DFT results

SrSbAsO6 [P312], neutral Cu interstitial, 27-atom cell, from the pure elements
functional: HSE06 hybrid DFT
remark: doubtful: it includes the strain energy of another functional's geometry
E_f: 3.44 eV

HfZrV2S8 [C2/m], freestanding sheet, 1 layer
functional: HSE06+D3(BJ)
largest on-site spin moment: 1.073 μ_B